Computed values

Compound & Symmetry & Theory & Remark & Net moment [μB/atom] \\
\hline
TiWNi$_{6}$ & P$\bar{6}$m2, #187 & DFT (r2SCAN) & - & 0.0 \\
NaCrGe$_{2}$O$_{6}$ pyroxene & - & r2SCAN+U & the magnetic order is undecided & 0.3 \\
Hf2Te & P63/mmc & optB86b-vdW & - & 0.0 \\
Hg$_{2}$SiS$_{4}$ & I$\bar{4}$2m, #121 & hybrid DFT (HSE06) & - & 0.0 \\